Calculated properties

Compound & Symmetry & Method & Remark & Largest atomic moment [μB] & Magnetisation [T] & Size of the spin polarisation at Fermi level [%] & Lead of parallel spins over the best other order [meV per magnetic atom] \\
\hline
TlMn2S4 & P2/m & DFT (r2SCAN) & the magnetic order is undecided & 3.49 & 0.51 & 100 & 2 \\
lanthanum chromium nitride La$_3$Cr$_2$N$_6$ & I4/mmm & DFT (r2SCAN) & - & 1.22 & 0.00 & 0.00 & -7 \\